Calculated properties

1. rutile TiO2 with 1 Ca for Ti and 1 O vacancy in 8 formula units, lowest arrangement found, stress-free, space group Cm, the ideal rutile cell's axes a ≤ b: DFT-PBEsol (remark: the same calculation in r2SCAN+rVV10 missed its lab check; undoped rutile TiO2 comes out much too soft) soft TO mode frequency for E ∥ a 250 1/cm, soft-mode frequency along the b axis 250 1/cm, wavenumber of the soft transverse optical phonon polarised along c 281 1/cm, soft-mode fraction of the ionic dielectric constant along a 0.20, Δε_soft/ε_ion along b 0.20, soft-mode fraction of the ionic dielectric tensor component ε_ion,cc 0.16
2. free-standing GeO2(110) thin film (rutile, P42/mnm, 4 cation layers), 2×1 cell, with 5 H2O taken up on each face per 36 Å² cell: one-shot HSE06 on r²SCAN+rVV10 orbitals and geometries (remark: not checked against measurements; some molecules are loosely bound and turn easily; sensitive to the arrangement of H; the k-mesh can miss a band edge) ionisation potential averaged over the two faces 6.55 eV, E_vac − E_CBM averaged over both faces 2.42 eV, computed bandgap (counting any surface states) 4.13 eV
3. the gas-phase dissociation CoO(OH) → Co(OH) + O: r²SCAN-D4//ωB97X-D3(BJ) (remark: not checked against measurements) BDE at 0 K 4.95 eV
4. gas-phase dissociation IrCp(NMe3)⁺ (rearranged) → Ir(NMe3)⁺ (rearranged) + Cp: ωB97M-V//ωB97X-D3(BJ) (remark: not checked against measurements) energy change on dissociation at 0 K 4.13 eV
5. a-HfO2 with a surface OH coverage of 6.7 per nm², reaction [C11H19O2]* + HfCp(NMe2)3 → NMe2* + [C11H19O2]Hf(C5H5)(NMe2)2* (HfCp(NMe2)3 = (cyclopentadienyl)tris(dimethylamido)hafnium) at a full inhibitor layer of 2,2,6,6-tetramethyl-3,5-heptanedione (enol) (bound by Hthd + OH* → C11H19O2* + H2O; 1.7 per nm²), less one molecule per cell,, 1.19 nm² cell: optB88-vdW//r²SCAN+rVV10 (remark: not checked against measurements; from a constrained structure, not a true saddle; one patch of a glass that a learned potential made) TS energy relative to separated reactants 1.28 eV, activation barrier from the adsorbed state 2.72 eV
6. an isolated pair of neutral K and Bi atoms, lowest electronic state found, spin-unrestricted: scalar-relativistic r²SCAN twice the total spin projection (2S_z) at 1.3 Å 0.00, twice the total spin projection (2S_z) at 1.4 Å 0.00, twice the total spin projection (2S_z) at 1.5 Å 0.00, twice the total spin projection (2S_z) at 1.6 Å 0.00, twice the total spin projection (2S_z) at 1.8 Å 0.00, twice the total spin projection (2S_z) at 2 Å 0.00
7. an isolated pair of neutral Pd and Hg atoms, lowest electronic state found, classical scattering by the repulsive part of the potential, by centre-of-mass energy: scalar-relativistic CCSD(T) (remark: not checked against measurements) elastic momentum-transfer cross section Q_m at 100 eV 5.67 Å², elastic momentum-transfer cross section Q_m at 300 eV 3.69 Å²
8. tetragonal Ti3P (P42/n, no. 86): rev-vdW-DF2 highest phonon wavenumber, LO-TO splitting not included 406 1/cm, zero-point vibrational energy 0.045 eV per atom, S_vib at 298 K per mole of formula units 96.0 J/(mol K)
9. one Pt atom on free-standing pristine monolayer GaSe: r²SCAN+rVV10 (remark: not checked against measurements; a trap on the path costs more to leave) cross-layer diffusion barrier starting at the landing site 0.60 eV
10. Rh (Fm-3m), under a constant hydrostatic pressure of 8 GPa, in shear on (111) along [11-2], other stresses relaxed, stress and strain counted from the hydrostatic state: RPBE τ_true(γ = 1.4%) 1.93 GPa, τ_true(γ = 3.5%) 4.65 GPa, τ_true(γ = 7%) 8.49 GPa, τ_true(γ = 10.5%) 11.2 GPa, τ_true(γ = 12.2%) 12.0 GPa, τ_true(γ = 14%) 12.4 GPa
11. electron-impact ion-pair formation from gas-phase WF2(NH2) giving WF(NH2)⁺ and F⁻: PBE0-D3(BJ)//ωB97X-D3(BJ) (remark: not checked against measurements; a ground state's spin is unsure) thermochemical threshold E_th(0 K) 9.78 eV
12. In2O3(111) (bixbyite, hydroxylated, 3.4 bridging OH/nm²), band of the O-H stretch of OH bonded to three In (one mode per cell) at the reacting site after the step O-H* + MoO2Cl2 → O-MoO2Cl* + HCl, 1.8 nm² cell: r²SCAN+rVV10 (remark: the product may have lower forms) bond length averaged over the stretching bonds 0.963 angstrom, bond-parallel Cartesian force constant k_∥ between the two bonded atoms 49.6 eV/Å²
13. 6-atom Mo cluster on the bare, p(2×2)-reconstructed Si(100) surface with buckled dimers, lowest form found, unreacted with the surface: r²SCAN+rVV10 (remark: this method missed its lab check; an atom lies within the surface; may include a change of the surface itself; rests on an intact structure that is metastable against reacting with the surface) E_(N−1) + E_1 − E_N (adsorbed clusters and isolated adatom) 0.91 eV
14. the reaction RuCl2(CO)* → RuCl2* + CO* on Al-terminated RuAl(100): rev-vdW-DF2 (remark: this method puts whole depositions too far uphill) energy of reaction with all species adsorbed separately 1.60 eV
15. B-doped layered hexagonal GaN (6.25% of cation sites, layers held flat), stress-free, one quasi-random Ga45B3N48 cell: DFT (r2SCAN) (remark: not checked against measurements) relative energy (wurtzite phase = 0) 451.4 meV per formula unit
16. cubic LiIrGa2 (Fm-3m, no. 225), r2SCAN structure: PBEsol + Boltzmann transport with a constant relaxation time (remark: the same calculation in r2SCAN missed its lab check on Hall coefficients for a constant mean free path) ordinary Hall effect (OHE) coefficient at 295 K (weak field, negative for electrons) 0.949 ×10⁻¹⁰ m³/C